DFT results

| formula | space group | functional | remark | result |
|---|---|---|---|---|
| Y₂GaBN₄ | Pm | SevenNet-0 (machine-learned potential) | - | volume 12.2 Å³ per atom |
| Pd4GeSi3 | Pm | DFT-PBE | - | formation energy from the elements -0.51 eV/atom |
| Ag₆CSe | P6̄m2 | DFT-PBEsol | doubtful: it includes the strain energy of another functional's geometry | formation energy from the elements 0.69 eV/atom |
| BiSb₃Se₂Te₄ | Imm2 | DFT-PBEsol | - | electronic density of states near the Fermi level (within about 0.2 eV) 0.598 states/eV per atom |